Simulation summary

According to rev-vdW-DF2, Hf in place of one Ir atom in the top plane of the Ir(100) surface (remark: this method missed its lab check on pure metals; the real surface reconstructs, unlike this one) has a substitution energy of Hf for Ir relative to bulk Hf and bulk Ir of -2.80 eV and a ΔE<sub>seg</sub> (this site minus the equivalent site at 3.8 Å depth) of -0.56 eV.
According to r2SCAN+rVV10 on rescaled rev-vdW-DF2 geometries, substitutional As at the Si site 1.6 Å below the Ni/Si-terminated NiSi(010) surface (axes b < a < c) (remark: the same calculation in rev-vdW-DF2 missed its lab check on pure metals; metastable, as a structure with a displaced host atom lies lower) has an As-on-Si defect formation energy E<sub>f</sub> (chemical potentials: gas-phase AsH<sub>3</sub> − 3/2 H<sub>2</sub> for As, elemental solid for Si) of 0.05 eV and a ΔE<sub>seg</sub> (this site minus the equivalent site at 5.0 Å depth) of -0.01 eV.